Within rVV10, a 2D form of PdBr3 in C2/m (1 layer) is found to have an E_vac − E_F of 5.87 eV.
Within rVV10, WMoS3Se in Cm is found to have an atomic volume of 19.2 A^3/atom.
A Hg substitutional on Au (Hg_Au) in RhPt6Au in P4/mmm (1 in 4) was studied in r2SCAN, where its length of lattice vector a equals 3.965 Å, its unit cell dimension c equals 7.876 Å, its average distance from the dopant site to its 12 nearest neighbors equals 2.839 Å and its relative change in mean atomic volume equals 0.498 %.
Within GAM, IrCo2 (001) in C2/m (5.8 Å film) is found to have an E_vac − E_F of 4.92 eV.
Within r2SCAN, an In substitutional on Cu (In_Cu) (site 1 of 2) in Cu3Nb2O8 in P-1 (1 in 6) (remark: not the ground state; doubtful: two programs disagree under PBEsol) is found to have a total spin moment m_s of the cell of 4 Bohr magnetons.
Within PBEsol, a Ge substitutional on Ga (Ge_Ga) in Ru3FeGa2 in P4/mmm (1 in 8) is found to have a D(E) averaged from about 0.4 eV below to about 0.4 eV above E_F of 0.751 states/eV per atom, a spin polarisation in the vicinity of the Fermi level of -0.17 %, a total spin moment m_s of the cell of 0.171 Bohr magnetons and a maximum atom-resolved spin moment of 2.535 Bohr magnetons.
Within HSE06+D3, AlGaS2F2 in Pm (remark: doubtful) is found to have a hole effective mass (harmonic mean over directions) of 1.991 m₀.
silicon(IV) oxide (001) in P21/c (4.1 Å film) was studied in r2SCAN+D3(BJ)-ATM, where its specific surface energy equals 0.69 J m⁻². Experimentally, SiO2 (amorphous) has a mean surface energy of 0.26 J/m² (siloxane (Si-O-Si) surface).